Within r2SCAN+D3(BJ), Nb₃ReS₄Se₄ (P3m1, No. 156) (+1% biaxial strain in the (0001) plane) is found to have a density of states within about 0.4 eV of the Fermi level of 0.637 states/eV per atom, an energy relative to the unstrained cell of 2.801 meV/atom and a mean in-plane stress, positive in tension of 2.278 GPa.

Within MS2, MoReSe4 (P-6m2) (at 3 GPa) is found to have a density of states within about 0.2 eV of the Fermi level of 0.516 states/eV per atom.

Within PBE+D3(BJ), WSSe (P-3m1) (+1% uniaxial strain along [11-20]) is found to have a volume of 19 Å³/atom.

ordered RuGe₀.₂₅Si₀.₇₅ (R3, No. 146) (-2% biaxial strain in the (0001) plane) was studied in PBEsol (remark: without LO-TO splitting), where its top optical phonon equals 456 cm-1.

w-aluminum nitride (+1% uniaxial strain along [0001]) was studied in PBE, where its mean transverse strain equals -0.186 %.

Within PBE, face-centered cubic ruthenium metal is found to have a density of states within about 0.2 eV of the Fermi level of 1.114 states/eV per atom and an energy relative to the hcp structure of 118.5 meV/atom.

Within RPBE, BaAl₂HfO₆ (R32, No. 155) is found to have a hole mass (harmonic mean over directions) of 1.101 m_e.

Within HSE06@PBE, ordered Cd₀.₇₅Zn₀.₂₅S (Pm, No. 6) (on the lattice of Cd3ZnSe4) is found to have a calculated smallest direct gap of 1.828 eV.